DFT results

GaMnSe₂Cl in P2/m
functional: DFT (LDA)
remark: not the ground state
density of states within about 0.2 eV of the Fermi energy: 0.294 states/eV per atom
spin polarization ratio near the Fermi energy: 17.64 %
highest spin magnetic moment among all atomic sites: 4.271 Bohr magnetons

Ba₆LiNaN₂ in P6̄m2, under biaxial strain of +1% in the (0001) plane
functional: PW91
density of states within about 0.2 eV of the Fermi energy: 0.751 states/eV per atom

Si₂GeSn in R3m, +4.5% shear deformation between [112̄0] and [0001]
functional: SCAN
density of states within about 0.2 eV of the Fermi energy: 0.041 states/eV per atom

VWN2 in Imm2, +1.6% uniaxial strain along [001]
functional: DFT-PBE
density of states within about 0.2 eV of the Fermi energy: 0.539 states/eV per atom
mean carrier speed at the Fermi energy: 3.725 10⁵ m/s
total energy per atom referenced to zero strain: 4.239 meV atom⁻¹
longitudinal stress in uniaxial tension (+) or compression (−): 8.949 GPa

L12 Co₃Ti in Pm3̄m
functional: DFT-PBE
density of states within about 0.2 eV of the Fermi energy: 1.367 states/eV per atom
mean carrier speed at the Fermi energy: 2.267 10⁵ m/s

NbSnLaKO₆ in F4̄3m, 2.5 GPa
functional: DFT-PBEsol
density of states within about 0.2 eV of the Fermi energy: 0.639 states/eV per atom

Al₂Ca in I4/mmm, at the lattice parameters of CaMg₂
functional: DFT-PBE
density of states within about 0.2 eV of the Fermi energy: 0.489 states/eV per atom

Be₂Li₂CTe in P4mm, 5 GPa
functional: DFT-PBE
density of states within about 0.2 eV of the Fermi energy: 0.166 states/eV per atom

TaW6Mo in P2/m, +2% biaxial strain in the (001) plane
functional: WC
density of states within about 0.2 eV of the Fermi energy: 0.426 states/eV per atom

NbTa₂N₃ in P6̄
functional: DFT-PBE
remark: doubtful
density of states within about 0.2 eV of the Fermi energy: 0.103 states/eV per atom

Pb₂GeGa₅ in P3m1
functional: optB88-vdW
density of states within about 0.2 eV of the Fermi energy: 0.418 states/eV per atom

Sn2SiGe3 in Imm2, +1% biaxial strain in the (001) plane
functional: RPBE
density of states within about 0.2 eV of the Fermi energy: 0.044 states/eV per atom

NbTaS₂F₄ in P4/mmm, uniaxial ε_[100] = -3%, ε_⊥ = 0
functional: DFT-PBEsol
density of states within about 0.2 eV of the Fermi energy: 0.406 states/eV per atom
total energy per atom referenced to zero strain: 16.91 meV atom⁻¹
longitudinal stress in uniaxial tension (+) or compression (−): -9.598 GPa

β-RuTa
functional: AM05+SOC
density of states within about 0.2 eV of the Fermi energy: 1.547 states/eV per atom
mean carrier speed at the Fermi energy: 3.223 10⁵ m/s

LiSe₄Br, 2D sheet
functional: DFT-PBEsol
remark: doubtful
density of states within about 0.2 eV of the Fermi energy: 0.446 states/eV per atom

Al₆CoNi₃ in P3m1, at the lattice parameters of Ru₃CoAl₆
functional: DFT (LDA)
density of states within about 0.2 eV of the Fermi energy: 0.416 states/eV per atom

HgMnS2 in P3m1
functional: DFT-PBEsol
density of states within about 0.2 eV of the Fermi energy: 0.040 states/eV per atom
spin polarization ratio near the Fermi energy: 37.14 %
highest spin magnetic moment among all atomic sites: 4.324 Bohr magnetons

CuCo₂W in P3m1
functional: PW91
density of states within about 0.2 eV of the Fermi energy: 1.085 states/eV per atom
mean carrier speed at the Fermi energy: 2.724 10⁵ m/s
spin polarization ratio near the Fermi energy: -43.27 %
highest spin magnetic moment among all atomic sites: 1.623 Bohr magnetons

PtFeMn in P3m1, at the lattice parameters of MnFeNi
functional: DFT-PBE
density of states within about 0.2 eV of the Fermi energy: 1.129 states/eV per atom
mean carrier speed at the Fermi energy: 3.549 10⁵ m/s

Ag2Li3F5 in I4/mmm, at 6 GPa
functional: DFT-PBEsol
remark: doubtful
density of states within about 0.2 eV of the Fermi energy: 0.223 states/eV per atom

In₃NiPd in P3m1, under uniaxial strain of +1.5% in the [112̄0] direction
functional: DFT-PBEsol
density of states within about 0.2 eV of the Fermi energy: 0.311 states/eV per atom
total energy per atom referenced to zero strain: 1.377 meV atom⁻¹
longitudinal stress in uniaxial tension (+) or compression (−): 1.600 GPa

Sn₂In₄Au₃ in P3̄m1
functional: DFT-PBE
density of states within about 0.2 eV of the Fermi energy: 0.345 states/eV per atom

LaRh3B in Pm-3m, +2.25% uniaxial strain along [001]
functional: revPBE
density of states within about 0.2 eV of the Fermi energy: 0.790 states/eV per atom
total energy per atom referenced to zero strain: 5.179 meV atom⁻¹
longitudinal stress in uniaxial tension (+) or compression (−): 4.508 GPa

Bi₄Pd₄SrBa in C2/m
functional: DFT-PBEsol
density of states within about 0.2 eV of the Fermi energy: 0.518 states/eV per atom